First-principles data

orthorhombic ordered BeTe0.75Se0.25 (space group Amm2, #38), (010) in-plane biaxial strain of +3%
functional: HISS
lowest zone-centre optic mode frequency (negative when imaginary): 34.83 cm⁻¹

orthorhombic Al5Hf (space group Cmmm, #65), uniaxial strain ε = +2% along [001]
functional: HSE06
lowest zone-centre optic mode frequency (negative when imaginary): 154.9 cm⁻¹

SrAg2In (space group F-43m)
functional: HSE06
lowest zone-centre optic mode frequency (negative when imaginary): 55.73 cm⁻¹

monoclinic ZrSSe (space group P21/m, #11)
functional: optPBE-vdW
lowest zone-centre optic mode frequency (negative when imaginary): 62.85 cm⁻¹